## Hf2AsSe2 in R-3m, #166
r2SCAN+rVV10 results
ρλ along the worst axis: 215 ×10⁻¹⁶ Ω m²

## BaCu2BiSb in P4/nmm
r2SCAN+rVV10 results
ρλ along the worst axis: 59.6 ×10⁻¹⁶ Ω m²

## NdPtSi in I4_1md, #109
r2SCAN meta-GGA results
ρλ along the worst axis: 20.3 ×10⁻¹⁶ Ω m²

## ScZr2Mn9 in C2, #5
r2SCAN meta-GGA results
ρλ along the worst axis: 68.7 ×10⁻¹⁶ Ω m²

## Ca6In5Al in Cmmm, #65
r2SCAN meta-GGA results
ρλ along the worst axis: 14.7 ×10⁻¹⁶ Ω m²

## AuZnAl in Fddd, #70
r2SCAN meta-GGA results
ρλ along the worst axis: 13.0 ×10⁻¹⁶ Ω m²

## Y2BiS in R-3m, #166
r2SCAN+rVV10 results
ρλ along the worst axis: 28.8 ×10⁻¹⁶ Ω m²

## Am6ReO12 in R-3, #148
r2SCAN meta-GGA results
ρλ along the worst axis: 133 ×10⁻¹⁶ Ω m²
charge-current spin polarization Pj: 100 %

## CaScB4 in P6/mmm, #191
r2SCAN meta-GGA results
ρλ along the worst axis: 134 ×10⁻¹⁶ Ω m²

## Ca3Ru2Zn9 in Immm
r2SCAN meta-GGA results
ρλ along the worst axis: 60.5 ×10⁻¹⁶ Ω m²

## Pt3Cd in Cmmm, #65
r2SCAN meta-GGA results
ρλ along the worst axis: 9.22 ×10⁻¹⁶ Ω m²

## Cu8Ge in I4/mmm, #139
r2SCAN meta-GGA results
ρλ along the worst axis: 9.67 ×10⁻¹⁶ Ω m²

## MgTi2 in I4/mmm
r2SCAN meta-GGA results
ρλ along the worst axis: 64.7 ×10⁻¹⁶ Ω m²

## TaFeSi2 in Immm, #71
r2SCAN meta-GGA results
ρλ along the worst axis: 36.8 ×10⁻¹⁶ Ω m²

## Ba2CoNi4Ge4 in C2/m, #12
r2SCAN meta-GGA results
ρλ along the worst axis: 47.5 ×10⁻¹⁶ Ω m²

## CuNiAuO4 in Imma, #74
r2SCAN+U results
ρλ along the worst axis: 115 ×10⁻¹⁶ Ω m²
charge-current spin polarization Pj: 58 %